First-principles data

Compound, Symmetry, System, Theory, Result
TiNbCo3Al3, Pmm2, on the lattice of TiNbRu3Al3, DFT-r2SCAN, N(E) within ~0.2 eV of EF 0.664 states/eV per atom; electron spin polarization in an energy window around EF -7.58 %; largest atomic spin magnetic moment 1.737 μB
hafnium niobium carbide Hf4NbC4, "I4/m, #87", -3% biaxial strain in the (001) plane, OFR2, N(E) within ~0.2 eV of EF 0.441 states/eV per atom